formula  symmetry  case  functional  electron effective mass m* [mₑ]
Al2BiLaO6  I-42m  -1.5% axial strain along [001] at fixed cross-section  r²SCAN  0.30
ordered CdS0.8Se0.2  R3m  P = 4 GPa  vdW-DF-C09  0.11